Relaxed structures from a DFT study of self-trapped holes (a peroxide at charge +2) in amorphous In-Ga-Zn oxide (In:Ga:Zn = 4:1:1)

They can include metastable forms and reference structures, such as a clean host or a free molecule. Learned potentials proposed many of the starting structures, and made any amorphous part.

A periodic cell (Ga12In48O102Zn12, charge +1, net moment 1 μB), relaxed in r2SCAN:
174
Lattice="13.2307 0 0 0 13.2307 0 0 0 13.2307" pbc="T T T"
O 5.434 4.158 0.029
O 6.055 7.08 0.015
Ga 2.584 9.956 0.123
In 8.057 0.305 0.317
O 10.97 4.648 0.307
O 0.791 9.687 0.313
O 6.376 12.314 0.325
O 3.154 2.049 0.406
In 7.275 8.746 0.393
Ga 10.951 2.867 0.502
In 9.403 6.007 0.634
Ga 12.725 8.315 0.862
In 12.893 11.341 0.931
In 4.565 5.905 0.994
O 11.495 9.748 1.11
O 8.703 10.088 1.135
In 7.149 3.696 1.194
O 1.1 12.91 1.236
O 3.895 13.168 1.317
In 1.888 3.453 1.427
O 11.15 7.092 1.416
O 11.413 12.822 1.383
Zn 5.088 11.563 1.542
O 3.4 10.508 1.69
O 0.373 5.069 1.838
O 8.339 7.467 1.935
O 6.117 9.894 2.05
In 12.793 1.069 2.107
O 6.542 1.945 2.248
O 3.212 4.791 2.242
O 3.572 7.378 2.168
O 11.051 2.393 2.284
O 8.722 4.589 2.254
In 10.033 8.76 2.311
Ga 4.945 1.011 2.355
O 0.427 7.716 2.423
O 8.416 12.984 2.44
O 6.003 5.165 2.547
Zn 1.895 6.381 2.465
Zn 2.169 11.747 2.601
In 7.684 10.989 2.869
O 0.927 2.383 2.979
In 4.496 8.975 2.978
O 0.374 10.849 3.092
In 10.376 12.42 3.147
In 12.102 6.244 3.176
O 3.868 2.178 3.254
O 5.684 12.757 3.283
In 7.53 6.364 3.477
In 10.095 3.603 3.692
O 9.666 10.476 3.662
In 4.77 3.982 3.759
O 11.394 8.221 3.897
O 12.1 0.127 3.997
In 7.438 1.023 4.037
In 0.084 9.046 4.048
O 1.949 12.702 4.228
O 10.468 5.517 4.284
O 5.893 7.886 4.337
O 3.814 10.269 4.421
In 2.43 1.393 4.472
Zn 0.155 3.581 4.619
O 8.676 2.541 4.743
O 0.247 5.55 4.672
O 8.614 7.868 4.884
O 6.947 10.825 4.922
O 6.028 2.729 5.045
In 0.167 11.966 4.983
O 9.477 13.07 4.995
In 5.072 11.901 5.124
O 3.95 5.152 5.215
Zn 4.661 6.832 5.24
O 1.527 8.052 5.202
O 11.608 2.94 5.318
O 7.511 5.347 5.267
In 10.359 9.243 5.445
O 12.274 10.215 5.647
O 1.419 2.615 5.674
In 11.139 0.903 5.777
Ga 7.58 3.603 5.846
In 7.11 8.934 5.842
O 6.71 0.133 5.926
O 3.877 0.325 5.91
In 9.346 6.182 6.089
Ga 0.94 6.507 6.097
In 2.899 9.421 6.106
In 8.301 12.056 6.362
O 1.511 10.934 6.597
O 8.872 10.064 6.737
In 5.348 1.659 6.768
O 10.654 7.617 6.751
O 3.832 7.69 6.769
O 12.529 12.845 6.775
O 4.414 10.892 6.945
O 9.37 4.272 7.008
Zn 3.65 4.82 7.049
O 1.651 5.097 7.168
In 2.799 12.391 7.348
In 11.223 3.425 7.443
Zn 12.867 10.814 7.522
O 10.223 1.533 7.553
O 3.867 2.96 7.577
O 6.927 3.398 7.592
In 1.683 2.836 7.682
O 0.36 7.226 7.748
O 6.381 8.708 7.856
O 8.15 6.295 8.114
O 12.875 2.408 8.215
O 1.972 0.822 8.307
In 11.724 7.753 8.433
O 8.941 12.251 8.386
O 12.072 5.152 8.504
Ga 8.18 4.478 8.599
In 4.686 7.333 8.618
Zn 9.536 10.363 8.616
In 13.024 0.43 8.739
O 11.5 9.874 8.675
O 5.376 1.03 8.776
O 4.297 5.343 8.832
Ga 0.723 5.542 8.768
In 5.111 10.526 8.855
Ga 9.756 0.586 9.049
Zn 5.366 3.498 9.034
Ga 7.581 7.762 9.011
O 0.351 11.748 9.204
O 3.456 11.936 9.334
Zn 6.907 0.154 9.53
O 1.476 3.819 9.589
O 8.847 8.871 9.665
In 3.49 0.959 9.845
O 9.63 4.048 9.832
O 4.078 8.953 9.771
O 8.362 1.26 10.037
O 6.353 11.625 10.041
O 11.296 0.377 10.059
O 6.955 4.134 10.149
Ga 11.126 5.076 10.127
O 1.654 6.353 10.151
O 10.956 6.943 10.245
O 6.296 7.175 10.232
Zn 2.054 11.023 10.259
O 0.861 9.547 10.425
O 4.143 2.966 10.596
In 12.332 10.659 10.57
In 3.028 4.798 10.678
O 1.619 1.026 11.111
Ga 9.849 8.204 11.099
O 12.329 4.303 11.24
In 0.526 2.772 11.29
In 8.432 2.945 11.329
In 1.37 7.9 11.421
In 4.828 8.117 11.64
O 10.775 9.694 11.553
O 4.398 0.385 11.684
In 6.423 5.524 11.686
O 4.24 6.008 11.814
In 5.316 11.708 11.863
In 11.164 0.291 12.217
O 2.974 11.345 12.157
O 12.54 11.967 12.162
In 4.942 2.293 12.426
O 5.853 9.749 12.353
O 8.833 7.584 12.462
O 9.421 12.393 12.507
O 1.545 4.123 12.607
O 13.098 7.229 12.644
O 3.004 8.359 12.598
O 7.029 1.992 12.735
O 8.132 4.682 12.689
O 9.713 1.906 12.768
In 2.438 0.133 12.87
Zn 10.018 10.658 13.035
O 12.493 1.931 13.079
In 12.919 5.24 13.075

A periodic cell (Ga12In48O102Zn12, charge +1, net moment 1 μB), relaxed in HSE06:
174
Lattice="13.2307 0 0 0 13.2307 0 0 0 13.2307" pbc="T T T"
O 5.434 4.155 0.031
O 6.053 7.074 0.004
Ga 2.601 9.967 0.127
In 8.05 0.288 0.308
O 10.965 4.632 0.29
O 0.814 9.7 0.345
O 6.363 12.337 0.304
O 3.175 2.066 0.415
In 7.28 8.731 0.386
Ga 10.939 2.853 0.494
In 9.407 5.989 0.641
Ga 12.756 8.314 0.875
In 12.883 11.335 0.921
In 4.59 5.901 1.005
O 11.512 9.727 1.099
O 8.716 10.057 1.121
In 7.145 3.694 1.19
O 1.078 12.903 1.212
O 3.845 0.066 1.32
O 11.165 7.072 1.418
O 11.41 12.794 1.414
In 1.866 3.474 1.495
Zn 5.106 11.623 1.574
O 3.414 10.546 1.684
O 0.355 5.094 1.891
O 8.352 7.449 1.94
O 6.142 9.889 2.045
In 12.769 1.054 2.104
O 8.723 4.564 2.231
O 3.216 4.814 2.232
O 3.605 7.396 2.15
O 6.521 1.973 2.281
O 11.047 2.395 2.277
In 10.053 8.743 2.285
Ga 4.919 1.058 2.392
Zn 1.913 6.416 2.443
O 0.435 7.73 2.446
O 8.39 12.961 2.448
O 6.009 5.165 2.555
Zn 2.141 11.754 2.59
In 7.709 10.949 2.86
O 0.907 2.358 2.976
In 4.513 9.002 2.951
O 0.369 10.841 3.108
In 12.11 6.244 3.19
In 10.362 12.412 3.156
O 3.845 2.221 3.298
O 5.63 12.786 3.293
In 7.517 6.382 3.484
O 9.673 10.462 3.642
In 10.074 3.592 3.677
In 4.783 4 3.775
O 11.39 8.22 3.888
O 12.084 0.117 4.002
In 7.425 1.017 4.028
In 0.071 9.049 4.06
O 1.919 12.719 4.22
O 10.482 5.489 4.271
O 5.903 7.89 4.324
O 3.838 10.252 4.428
In 2.401 1.397 4.471
O 8.66 2.531 4.727
Zn 0.136 3.593 4.672
O 0.204 5.562 4.73
O 8.613 7.856 4.893
O 6.948 10.823 4.909
In 0.154 11.963 4.975
O 9.482 13.061 4.998
O 6.018 2.736 5.067
In 5.073 11.893 5.124
O 3.982 5.179 5.209
O 7.552 5.326 5.242
Zn 4.646 6.878 5.246
O 1.489 8.074 5.247
O 11.597 2.917 5.327
In 10.355 9.229 5.433
O 12.259 10.219 5.641
O 1.446 2.641 5.683
In 11.136 0.891 5.776
Ga 7.581 3.593 5.844
In 7.12 8.936 5.825
O 6.705 0.126 5.906
O 3.862 0.308 5.907
In 9.366 6.16 6.071
Ga 0.912 6.521 6.133
In 2.889 9.441 6.097
In 8.297 12.056 6.347
O 1.513 10.948 6.596
In 5.317 1.644 6.745
O 10.65 7.607 6.739
O 8.881 10.074 6.71
O 3.828 7.732 6.77
O 12.53 12.843 6.768
O 4.409 10.906 6.949
O 9.401 4.271 7.014
Zn 3.635 4.809 7.025
O 1.649 5.111 7.191
In 2.79 12.399 7.349
In 11.234 3.407 7.441
Zn 12.857 10.818 7.517
O 10.244 1.519 7.555
O 3.864 2.959 7.568
O 6.96 3.399 7.595
In 1.685 2.828 7.696
O 0.317 7.21 7.783
O 6.402 8.679 7.822
O 8.172 6.281 8.108
O 12.889 2.391 8.197
O 1.975 0.821 8.325
In 11.687 7.753 8.432
O 8.922 12.254 8.366
O 12.079 5.107 8.521
Ga 8.206 4.475 8.6
In 4.721 7.351 8.587
Zn 9.527 10.357 8.599
In 13.004 0.425 8.726
O 11.498 9.866 8.674
O 5.367 1.049 8.758
O 4.336 5.364 8.784
Ga 0.71 5.532 8.787
In 5.075 10.545 8.858
Ga 9.74 0.583 9.042
Zn 5.408 3.457 9.01
Ga 7.592 7.744 8.992
O 0.324 11.751 9.218
O 3.433 11.939 9.325
Zn 6.893 0.161 9.519
O 1.5 3.813 9.607
O 8.855 8.849 9.648
O 4.114 8.943 9.755
In 3.491 0.96 9.853
O 9.633 4.048 9.855
O 11.283 0.379 10.045
O 8.354 1.26 10.036
O 6.313 11.638 10.032
Ga 11.14 5.058 10.14
O 6.966 4.129 10.155
O 1.666 6.344 10.153
O 10.954 6.93 10.236
O 6.311 7.169 10.219
Zn 2.03 11.046 10.277
O 0.861 9.55 10.466
O 4.164 2.969 10.587
In 3.109 4.829 10.556
In 12.325 10.633 10.571
O 1.642 1.051 11.145
Ga 9.842 8.187 11.093
In 0.558 2.795 11.331
In 8.429 2.946 11.333
O 12.363 4.321 11.253
In 1.388 7.887 11.417
O 10.76 9.681 11.533
In 4.847 8.113 11.626
O 4.407 0.393 11.677
In 6.428 5.522 11.679
O 4.26 6.004 11.774
In 5.324 11.701 11.872
In 11.154 0.294 12.19
O 2.985 11.361 12.162
O 12.484 11.939 12.162
O 5.877 9.737 12.333
In 4.966 2.294 12.407
O 8.845 7.568 12.468
O 9.428 12.403 12.521
O 3.021 8.39 12.562
O 1.483 4.073 12.723
O 8.12 4.682 12.69
O 13.161 7.213 12.681
O 9.7 1.905 12.755
O 7.033 1.993 12.754
In 2.441 0.128 12.873
Zn 10.022 10.656 13.019
O 12.457 1.895 13.067
In 12.911 5.238 13.118
